First-principles data

With HSE, we obtain for antiperovskite Mg3AsN in Pm-3m a computed E_gap of 2.31 eV.